DFT results

transition-state theory on r²SCAN+rVV10 predicts that the reaction OctPO3H2 → C8H18O3P* + H* (by O-H scission, opening one of the surface's Si-O bonds; OctPO3H2 = octylphosphonic acid) on methylated amorphous SiO2 with 2.8 Si-CH3/nm² and 1.4 OH/nm² (model of SiOCH) (2.90 nm² periodic slab, gas held at 10 Pa) (remark: this method missed its lab check on sticking probabilities; one patch of a glass that a learned potential made; the slab may have a lower form; with estimated vibrations) has a log10 of the pre-exponential factor for the reaction from the adsorbed state in s⁻¹ at 250 °C of 11.6 and a decadic logarithm of the rate coefficient in s⁻¹ for reaction out of the adsorbed state at 250 °C of -2.4.

transition-state theory on r²SCAN+rVV10 predicts that the reaction [I]* + Hf(NMe2)4 → NMe2* + [I]Hf(NMe2)3 (Hf(NMe2)4 = tetrakis(dimethylamido)hafnium) at a full inhibitor layer of iodoethane (bound by EtI → C2H5* + I*; 1.7 per nm²) on a-HfO2 (6.7 OH/nm²) (1.19 nm² periodic slab, gas held at 10 Pa) (remark: not checked against measurements; crowded by its periodic images; from a constrained structure, not a true saddle; one patch of a glass that a learned potential made; the constraint may raise the top; with estimated vibrations) has a log10 of the pre-exponential factor for the reaction from the adsorbed state in s⁻¹ at 250 °C of 13.1 and a decadic logarithm of the rate coefficient in s⁻¹ for reaction out of the adsorbed state at 250 °C of 8.0.